First-principles data

DFT-PBEsol run on NbRhAs2 (Pnma), Au incorporated on the Rh sublattice (AuRh), 1 out of 8 finished: density of states within about 0.4 eV of the Fermi energy = 0.390 states/eV per atom
r2SCAN+D3(BJ) run on Bi2Te3 (R3m) finished: direction-averaged hole mass m_h (harmonic mean) = 0.212 mₑ; vs measured: Bi2Te3 (R-3m): hole mass 0.2 m_e (300 K)
DFT-PBEsol run on Ag7In2Ga2Sn (Cmmm), Cd substituting for Ag (next to 8 Ag and 4 Sn), 1 in 14 finished: density of states within about 0.4 eV of the Fermi energy = 0.315 states/eV per atom
r2SCAN+rVV10 run on (010)-oriented Mn2ZrWO8 surface (Cmmm), 10.5 Å thick (remark: not the ground state) finished: valence band maximum below the vacuum level = 6.16 eV